Within r2SCAN, the (010) surface of Mo2C (space group Pnnm) (13.0 Å film) is found to have a specific surface energy of 3.1 J/m^2.
The (110) face of tetragonal MoNi₂Zn (space group P4/mmm, tetragonal) (5.6 Å thick layer) was studied in r2SCAN+rVV10, where its specific surface energy equals 2.8 J/m^2.
The (110) face of orthorhombic GaAl₂P₃ (space group Cmc2₁, orthorhombic) (7.6 Å thick layer) was studied in PBEsol, where its specific surface energy equals 0.9 J/m^2.
The (101) face of tetragonal VSn₂ (space group I4/mcm, tetragonal) (10.3 Å thick layer) was studied in r2SCAN, where its specific surface energy equals 0.9 J/m^2.
Within r2SCAN, the (001) face of rutile-type palladium(II) fluoride (space group P4₂/mnm, tetragonal) (8.7 Å thick layer) is found to have a specific surface energy of 0.6 J/m^2.
The (100) face of tetragonal YIr₂GaSi (space group P4/nmm, tetragonal) (6.1 Å thick layer) was studied in PET-OMat-S (machine-learned potential), where its specific surface energy equals 1.6 J/m^2.
The (100) face of tetragonal WRh₃ (space group I4/mmm, tetragonal) (7.6 Å thick layer) was studied in HSE06 (remark: doubtful: it includes the strain energy of another functional's geometry), where its specific surface energy equals 2.9 J/m^2.
The (010) surface of Ca3Al2Si2 (space group Immm) (4.5 Å film) was studied in r2SCAN, where its specific surface energy equals 0.9 J/m^2.
The (101) face of tetragonal Zr₄CoPt (space group P4/mcc, tetragonal) (4.1 Å thick layer) was studied in HSE03 (remark: doubtful: it includes the strain energy of another functional's geometry), where its specific surface energy equals 1.8 J/m^2.
Within SCAN+rVV10, the (010) face of orthorhombic Ag₅Cu₄ (space group Fmm2, orthorhombic) (17.6 Å thick layer) (remark: doubtful: it includes the strain energy of another functional's geometry) is found to have a specific surface energy of 1.3 J/m^2.
Within r2SCAN+SOC, the (100) surface of ScPd2In7 (space group I4/mmm) (9.0 Å film) (remark: doubtful: it includes the strain energy of another functional's geometry) is found to have a specific surface energy of 0.9 J/m^2.
Within PBEsol, the (001) surface of NbCuTe2 (space group P21/m) (13.8 Å film) is found to have a specific surface energy of 0.6 J/m^2.
The (101) surface of Cu2SiSe4 (space group I-42m) (4.7 Å film) was studied in r2SCAN+SOC (remark: doubtful: it includes the strain energy of another functional's geometry), where its specific surface energy equals 0.3 J/m^2.
The (110) face of cubic LiBa₂RuO₆ (space group Fm-3m, cubic) (8.5 Å thick layer) was studied in SevenNet-0 (machine-learned potential), where its specific surface energy equals 0.5 J/m^2.
Within PBEsol, the (11-20) face of hexagonal Ta₂MoCrN₄ (space group P-6m2, hexagonal) (7.1 Å thick layer) is found to have a specific surface energy of 2.7 J/m^2.
The (11-20) face of rhombohedral RhPtCu₂ (space group R3m, rhombohedral) (4.0 Å thick layer) was studied in HSE12 (remark: doubtful: it includes the strain energy of another functional's geometry), where its specific surface energy equals 1.9 J/m^2.
The (001) face of monoclinic Rb₂ZrCl₂I₄ (space group C2/m, monoclinic) (19.2 Å thick layer) was studied in r2SCAN, where its specific surface energy equals 0.1 J/m^2.
The (111) face of cubic Ir₆Al₂B (space group Fm-3m, cubic) (13.6 Å thick layer) was studied in vdW-DF-cx (remark: doubtful: it includes the strain energy of another functional's geometry), where its specific surface energy equals 2.8 J/m^2.
The (100) face of tetragonal Y₅PtS₄ (space group I4/mmm, tetragonal) (3.9 Å thick layer) was studied in SevenNet-l3i5 (machine-learned potential), where its specific surface energy equals 0.9 J/m^2.
Within SG4, the (010) face of orthorhombic Cs₂LiSb (space group Cmcm, orthorhombic) (17.5 Å thick layer) (remark: doubtful: it includes the strain energy of another functional's geometry) is found to have a specific surface energy of 0.4 J/m^2.
Within PBEsol, the (100) face of tetragonal Sc₃BiTe₂ (space group I4/mmm, tetragonal) (8.3 Å thick layer) is found to have a specific surface energy of 0.8 J/m^2.
The (11-20) face of trigonal VWTaC₃ (space group P3m1, trigonal) (9.2 Å thick layer) was studied in HSE06 (remark: doubtful: it includes the strain energy of another functional's geometry), where its specific surface energy equals 2.8 J/m^2.
Within PET-OMAD-S (machine-learned potential), the (100) face of D0a TiCu₃ (6.4 Å thick layer) is found to have a specific surface energy of 1.9 J/m^2.
Within PET-MAD-S 1.6 (machine-learned potential), the (110) face of tetragonal La₅PSe₄ (space group I4/mmm, tetragonal) (9.0 Å thick layer) is found to have a specific surface energy of 0.6 J/m^2.
The (100) face of orthorhombic FePd₃Cu (space group Cmcm, orthorhombic) (7.8 Å thick layer) was studied in r2SCAN, where its specific surface energy equals 1.8 J/m^2.
Within BEEF-vdW, the (001) face of monoclinic Ag₄Cu (space group C2/m, monoclinic) (11.4 Å thick layer) (remark: doubtful: it includes the strain energy of another functional's geometry) is found to have a specific surface energy of 0.9 J/m^2.
Within N12, the (11-20) face of rhombohedral TaVMoC₂ (space group R3m, rhombohedral) (9.1 Å thick layer) (remark: doubtful: it includes the strain energy of another functional's geometry) is found to have a specific surface energy of 3.3 J/m^2.
Within BEEF-vdW, the (11-20) surface of HgZn3STe3 (space group P3m1) (4.2 Å film) (remark: doubtful: it includes the strain energy of another functional's geometry) is found to have a specific surface energy of 0.1 J/m^2.
Within BLYP, the (001) face of monoclinic Ba₂Ag₂S₂Se (space group C2/m, monoclinic) (17.8 Å thick layer) (remark: doubtful: it includes the strain energy of another functional's geometry) is found to have a specific surface energy of 0.2 J/m^2.
The (101) face of tetragonal V₃Fe₂ (space group P4/mmm, tetragonal) (11.2 Å thick layer) was studied in SevenNet-0 (machine-learned potential), where its specific surface energy equals 2.4 J/m^2.
The (100) face of tetragonal MoPt₄ (space group I4/m, tetragonal) (6.2 Å thick layer) was studied in PBEsol, where its specific surface energy equals 2.9 J/m^2.
Within MACE-MPA-0 (machine-learned potential), the (10-10) face of trigonal HfNiAuAl (space group P-3m1, trigonal) (3.7 Å thick layer) is found to have a specific surface energy of 2.0 J/m^2.